Computed values

Na6S2HCl (C2, no. 5) was studied in GGA-PBEsol, where its average electron effective mass equals 0.49 m_e.
SiO2 (P6222) (-0.5% uniaxial strain along [0001]) was studied in r²SCAN, where its average electron effective mass equals 0.52 m_e. When SiO2 (amorphous) is measured, the electron mass is 0.5 m_e (film, tunnelling effective mass, thermally grown thin oxide, Fowler-Nordheim tunnelling).
Li2PNbS6 (R3, no. 146) (+2% axial strain along [1-100] at fixed cross-section) was studied in optB88-vdW, where its average electron effective mass equals 1.35 m_e.
Within GLLB-SC, ZrTiO4 (Pmmm) (+2% uniaxial strain along [001]) (remark: doubtful) is found to have an average electron effective mass of 1.47 m_e.
GaAl2B3N6 (P3m1, no. 156) (under +4.5% shear between [11-20] and [1-100]) was studied in mBJ, where its average electron effective mass equals 0.68 m_e.
Within LDA, Ga4SeS3 (P3m1, no. 156) ((0001) plane strained biaxially by -0.75%) (remark: doubtful) is found to have an average electron effective mass of 0.16 m_e.
Pb6SeTe5 (C2/m) (+2.4% biaxial strain in the (100) plane, other dimensions held) was studied in GLLB-SC, where its average electron effective mass equals 0.17 m_e.
PbCdS2 (P3m1, no. 156) was studied in GGA-PBEsol, where its average electron effective mass equals 0.39 m_e.
Within mBJ, GeHfO4 (Cmmm, no. 65) is found to have an average electron effective mass of 0.41 m_e.
Within r²SCAN, TlAsF6 (R-3, no. 148) (lattice fixed to that of KAsF6) (remark: doubtful) is found to have an average electron effective mass of 0.96 m_e.
Within LDA, a sheet of GaS is found to have an average electron effective mass of 0.51 m_e.
PbMgS2 (R-3m, no. 166) was studied in GGA-PBEsol, where its average electron effective mass equals 0.29 m_e.